| formula | symmetry | case | method | remark | ¹⁴N isotropic hyperfine coupling constant [MHz] | ¹⁴N anisotropic hyperfine constant b (A∥ = a + 2b) [MHz] | e²Qq/h (¹⁴N) [MHz] | integrated spin magnetization in the atom's Voronoi volume [electrons] |
|---|---|---|---|---|---|---|---|---|
| wurtzite AlN | P63mc | Li on Al's site next to Li on Al's site, charge -1, spin 1/2, about C1 symmetry, nucleus: N with 1 N at 1.40 Å, 1 Li at 1.95 Å and 2 Al at 1.95 Å, with the most spin | PBEsol on HSE06 geometries | the ground state is unsure | 10.8 | 20.7 | -4.10 | 0.398 |